Calculated properties

Calculations on a neutral Si monovacancy (V$_{\mathrm{Si}}$) (site 2 of 2) in NbSi$_{4}$C$_{5}$ (I-4m2, tetragonal) (50 atoms/cell) with GFN1-xTB (tight binding) yield a DOS within ~0.4 eV of E$_{F}$ of 0.367 states/eV per atom.
Calculations on Au$_{2}$In$_{2}$BiSb (P-4m2, tetragonal) with SCAN+rVV10 yield a DOS within ~0.4 eV of E$_{F}$ of 0.316 states/eV per atom.